Simulation summary

formula; space group; method; calculated bandgap [eV]
GeSb2Se2Te2; R3m; PBEsol; 0.0